Compound	Space group	Case	Method	Remark	Result
alpha-Al$_{2}$O$_{3}$	-	C–vacancy defect pair (CAl–VAl), charge +3, C3 symmetry, atom: the defect's C, with 3 O as neighbours	r²SCAN	the ground state's spin is unsure	Einstein wavenumber ν̃_E in the stiffest direction with the remaining atoms held fixed 1284 1/cm; middle principal Einstein frequency of the atom with the rest of the lattice held fixed 1279 1/cm; lowest principal Einstein frequency of the atom with the rest of the lattice held fixed 719 1/cm
alpha-quartz SiO2	P3221	Al on Si's site next to interstitial F, in its lowest form at each charge	DD-r2SCAN	the supercell may bias an open shell's anisotropy; not checked against measurements	min eig(P$_{ij}$), elastic dipole tensor, q = -1, E$_{F}$ − E$_{VBM}$ = 0 (positive for expansion) 4.3 eV; intermediate principal component of the defect elastic dipole in charge state -1, Fermi energy at the valence-band maximum, positive for a defect that expands the host 7.9 eV; highest elastic dipole principal value for the defect with charge -1, Fermi level at the top of the valence band (expansion positive) 11.5 eV
otherwise H-terminated InN(0001)	-	reaction NH2* + H* → NH3(g) (recombinative desorption) at two neighbouring top atoms (In-NH2 and In-H), H on three top atoms in four, 1.30 nm² cell	HSE06-D3(BJ)//r2SCAN+rVV10	not checked against measurements; the surface rearranged as it relaxed	reaction energy including product desorption 1.35 eV
amorphous InGaZnO4 of low density (5.24 g/cm³)	-	In atom (neighbours O at 2.01, 2.05, 2.18 and 2.28 Å; nearest metal Ga at 2.94 Å; 5.08 Å from the defect) at an O vacancy holding one H (charge 0; as H on metal; the missing O was bonded to 2 Ga and 1 Zn; nearest metals Ga at 1.7 Å, Zn at 2.0 Å, Ga at 2.3 Å, Zn at 3.0 Å and Zn at 3.4 Å)	HSE06 on r2SCAN geometries	a learned potential made the glass; it may ionize in a larger cell; this form is never the stable one in HSE06	spin-up minus spin-down s-electron count in the atomic PAW sphere 0.059 electrons; p-electron spin moment of the atom within its PAW sphere 0.055 electrons; atomic d spin population ρ$_{d}$ within the PAW radius 0.021 electrons
the gas-phase ligand exchange Ti(N(CH3)2)2Cl2 + AlH3 → TiH(N(CH3)2)2Cl + AlH2Cl	-	-	collision-limit rate theory on CCSD(T)//ωB97X-D3(BJ)	not checked against measurements; no saddle was found, and the real rate may be far lower; one step's saddle wasn't found in DFT; the pair may be trapped as a complex	log10 k$_{∞}$ at 100 °C (upper limit, k$_{∞}$ in cm³ molecule⁻¹ s⁻¹) -13.2; log10 k$_{∞}$ at 200 °C (upper limit, k$_{∞}$ in cm³ molecule⁻¹ s⁻¹) -12.1; log10 k$_{∞}$ at 300 °C (upper limit, k$_{∞}$ in cm³ molecule⁻¹ s⁻¹) -11.4; log10 k$_{∞}$ at 400 °C (upper limit, k$_{∞}$ in cm³ molecule⁻¹ s⁻¹) -11.0
near-interface Fe_Ga in a-SiO$_{2}$/a-InGaZnO$_{4}$ (model 2)	-	4.1 Å into the amorphous InGaZnO4 from interface 1	HSE	one site in one model; shallow levels aren't counted; includes a wider rearrangement of the stack	thermodynamically stable charge state with E$_{F}$ at the valence band maximum of amorphous InGaZnO$_{4}$ 2 e
interstitial N in the subsurface region of the Mo/Si-terminated tetragonal MoSi$_{2}$(110) surface	-	the most weakly bound atom of an adsorbed layer of 9.3 N atoms/nm² (5 per cell), with the others left on the surface, most stable site up to 2.15 Å deep	rev-vdW-DF2	this method missed its lab check on pure metals; the layer reconstructs the surface, and other reconstructions may be lower; a whole plane shifted sideways, so it may depend on the slab's size; reference state: metastable, as a structure with another adatom moved lies lower	energy relative to adsorbed N -0.80 eV
gas-phase TaH$_{2}$Br$_{3}$···BH$_{3}$ adduct formed prior to ligand exchange to TaH$_{3}$Br$_{2}$ and BH$_{2}$Br	-	singlet	ωB97X-D3(BJ)	-	MBO of the extra H–B bond between the two reactants 0.63; net Hirshfeld charge on the first reactant moiety 0.03 e
ordered In$_{0.5}$Al$_{0.5}$P	P$\bar{4}$m2	Cr interstitial (Cr$_\text{i}$)	r2SCAN with HSE06 band edges	a lower state may be missing; a further charge may be stable	lowest stable charge state 0.00 e
V_As near the Al$_{2}$O$_{3}$/InAs(001) interface (In-terminated InAs)	-	2.0 Å into the InAs from interface 1, the upper cation-terminated (001) face of InAs against Al2O3, at a site bonded to 4 In	HISS	one site in one model; a metastable level in HSE06; includes a wider rearrangement of the stack; the defect moves or rebonds away from this site; not converged with the cell's size; the same calculation in HSE06 missed its lab check	thermodynamic charge transition level ε(+3/+2) referenced to the InAs valence band maximum 0.54 eV
GaN	P6$_{3}$mc	Na on Ga's site at the threading edge (a-type) dislocation, Burgers vector 1/3⟨11-20⟩, line along [0001], glide plane (1-100), core structure: 8 ring, one defect per 10.4 Å of line	r²SCAN	not checked against measurements	charge transition level ε(0/-1) at the dislocation core, relative to the bulk VBM 0.76 eV; charge transition level ε(-1/-2) at the dislocation core, relative to the bulk VBM 1.34 eV; bulk defect level (+1/0) above E$_{v}$ 0.12 eV; bulk defect level (0/-1) above E$_{v}$ 0.51 eV; bulk defect level (-1/-2) above E$_{v}$ 0.82 eV
Ru(CH2CHCHCH2)(PhEt) adsorbed on Ru(0001) precovered with 1.3 PhEt per nm²	-	1.59 nm² cell, PhEt: ethylbenzene	rev-vdW-DF2	this method missed its lab check on clean surfaces; an adsorbate's ring lies on the surface, and has nearly left its metal; a bond is so stretched that an adsorbate may be little more than its pieces	coverage-induced change in adsorption energy from the clean surface (positive if weaker) 0.88 eV
reaction Ti(N(CH3)2)4(g) + 2/3 Si3H8(g) → TiSi2(s) + 2 HN(CH3)2(g) + 2 CH3NCH2(g) + 8/3 H2(g)	-	-	CCSD(T) with measured sublimation enthalpies and rev-vdW-DF2's formation energy of the solid	-	reaction enthalpy at 298 K 1.51 eV
3C-GaP	-	Cd–Si defect pair (CdGa–SiGa), charge 0, Cs symmetry, local vibrational mode: the highest of 3, mainly a stretch of P-Si	HSE06 at r2SCAN's lattice	-	ω$_{harm}$ (64-site cell, 1 k-point) 486 1/cm
reaction Ir(EtCp)(cod)* + O* → Ir(cyclo[CH2CH2CHCHCH2CHCHCH])(EtCp)* + OH* on Ir(100)	-	cod: 1,5-cyclooctadiene	harmonic transition-state theory on optB88-vdW//rev-vdW-DF2	the same calculation in rev-vdW-DF2 missed its lab check on barriers; an adsorbate's ring lies on the surface, and has nearly left its metal	log10 of the backward rate constant in site⁻¹ s⁻¹ at 300 °C and unit coverages -20.0
gas-phase ion-pair formation e⁻ + SiF3(iPr-amd) → SiF2(iPr-amd)⁺ + F⁻ + e⁻	-	iPr-amd: N,N'-diisopropylacetamidinato	PBE0-D3(BJ)//ωB97X-D3(BJ)	not checked against measurements	thermochemical onset at 0 K 8.04 eV
Au(100) slab, initially bare, with F surface coverage of 3.0 atoms per square nanometre	-	reaction F(g) → F(surface), 1.34 nm² cell	rev-vdW-DF2//r2SCAN+rVV10	r2SCAN+rVV10 missed its lab check	integral reaction energy at this coverage, averaged from zero coverage -3.17 eV
reconstruction of clean monoclinic HfO$_{2}$(001) in which 2 Br were then put in place of O at 0.9 per nm²	-	recoil ejection of Br from the surface, kick along the outward normal to the Br atom, which has 1 Br-Hf bond to the surface and is outermost, 1.06 nm² cell at 0 K	r2SCAN+rVV10 on r2SCAN geometries	not checked against measurements	energy cost of removing a neutral bromine atom with all atomic positions fixed 5.25 eV
an extra Rh atom in amorphous ZrO2	-	charge 0, mean over cells' lowest sites	r²SCAN	not checked against measurements; a learned potential made the glass	insertion energy relative to bulk Rh 2.29 eV; dissolution energy with respect to a free Rh atom -3.12 eV
diffusion of P toward the bulk at the Al/Sc-terminated Al$_{3}$Sc(111) surface	-	1.1 P atoms/nm², from its most stable site on the surface to that up to 2.15 Å deep	r2SCAN+rVV10 + harmonic transition-state theory on rescaled rev-vdW-DF2 geometries and vibrations	not checked against measurements; the saddle leads to a state with a displaced host atom	base-10 logarithm of the rate constant in s⁻¹ at 200 °C -7.7; base-10 logarithm of the rate constant in s⁻¹ at 300 °C -4.2; base-10 logarithm of the rate constant in s⁻¹ at 400 °C -1.7
a free-standing (11-20) film of 4 cation layers cut from α (corundum, R-3c) Ga2O3	-	indexed on a 5.0 × 5.0 × 13.4 Å cell, bare	r2SCAN+rVV10	not checked against measurements	mean cation–anion bond length in cation layer 1 (numbered from the surface, average of the two faces) 1.930 Å; mean cation–anion bond length in cation layer 2 (numbered from the surface, average of the two faces) 1.966 Å
O dangling bond (backed by two Hf) with Cl in place of the O near the interface of amorphous HfO2 on monolayer MoS2	-	1.2 Å into the amorphous HfO2 from interface 1	HISS	one site in one model; shallow levels aren't counted	stable net charge for a Fermi energy anywhere between the band edges of the MoS$_{2}$ monolayer 0.00 e
clean rutile GeO$_{2}$(110) surface	-	reaction Ge(acac)2* + Hacac(g) → Ge(acac)3* + H* (on O) at a top Ge atom (originally bonded to 5 O), 1.43 nm² cell	ωB97M-V//r2SCAN+rVV10	not checked against measurements; a state may be metastable; crowded by its periodic images; sensitive to the slab's thickness	reaction energy of ligand uptake -1.63 eV
4H-SiC	-	Mg–Ti defect pair (MgSi–TiSi), 4H polytype, charge -1, C1 symmetry, local vibrational mode: the 3rd highest of 4, mostly of atoms other than the defect's Mg, in a phonon gap	r²SCAN	its lab check passed, but had no case like this	²⁴Mg → ²⁶Mg isotope shift of the harmonic frequency (defect Mg atom substituted) -2.0 1/cm; isotopic shift Δω in the harmonic approximation (¹³C relative to ¹²C at a site 2.06 Å from the Mg of the defect) -16.2 1/cm
gaseous Hf(NHtBu)(OMe)3⁺	-	doublet, cation of: (tert-butylamido)trimethoxohafnium	ωB97X-D3(BJ)	-	zero-point energy 7.165 eV
alpha-Ge	-	Al–Sb defect pair (AlGe–SbGe), at the measured lattice, charge 0, C3v symmetry	r²SCAN	-	average distance between the defect Al and its 3 neighbouring Ge atoms in a supercell of 64 lattice sites sampled at a single k-point 2.421 Å; total spin moment m$_{spin}$ 0 μB
bare Si(100), with buckled dimers (p(2×2))	-	O atom (in O4Ru; bonded to Ru, and to Si of the surface; O-Ru 2.04 Å, O-surface Si 1.60 Å; one of 2 alike) of reacted RuO4 (inserted into a surface Si-Si bond), coverage 0.85 per nm²	HSE06 ΔSCF on r2SCAN+rVV10 geometries	not checked against measurements; other products may be lower	O 1s BE shift (reference: O attached to Ru in RuO$_{4}$ vapor) -4.62 eV
bare In0.5Ga0.5As(110)	-	Ga atom (in C2H6Ga; bonded to 2 C, and to As of the surface) of reacted GaMe3 (split into C2H6Ga (on As) and CH3 (on Ga)), coverage 0.69 per nm²	r2SCAN ΔSCF on r2SCAN+rVV10 geometries	its lab check passed, but had no case like this; the alloy is an ordered stand-in; other products may be lower	ΔBE(Ga 2p3/2) vs. the substrate peak 0.49 eV; Ga 2p3/2 CLS in the initial-state approximation, relative to the substrate peak -0.12 eV; Ga 2p3/2 core-level shift from the substrate line (final-state part only) 0.61 eV
otherwise H-covered diamond(111)	-	reaction PH3(g) → PH2* + H* (dissociative adsorption) at two neighbouring top atoms (bare C and bare C), 0.88 nm² cell	rev-vdW-DF2//r2SCAN+rVV10	r2SCAN+rVV10 missed its lab check on barriers; a spin crossing wasn't calculated; a structure isn't fully relaxed; its electronic state is in doubt	E$_{TS}$ relative to separated reactants -0.30 eV
amorphous Ga-Zn-O with Ga:Zn = 5:1	-	Ga atom (bonded to 4 O at 1.85 to 1.92 Å), defect-free, quenched sample 8	LAK on r2SCAN geometries	such values missed their lab check; a learned potential made the glass	C_Q(⁷¹Ga) 9.9 MHz
a-Ti$_{60}$Si$_{15}$N$_{25}$	-	melt-quenched, atoms at rest	LDA + Kubo-Greenwood on PBEsol geometries	the same calculation in r2SCAN missed its lab check on glasses; quenched so fast that a real film may be bonded otherwise; a learned potential made the glass	residual electrical resistivity 211 uOhm cm
amorphous In$_{2}$O$_{3}$ with one added Ta atom	-	charge +5, Fermi level at mid-gap, mean over cells' lowest sites	HSE06 on r2SCAN geometries	not checked against measurements; a learned potential made the glass	dissolution energy with respect to a free Ta atom -18.30 eV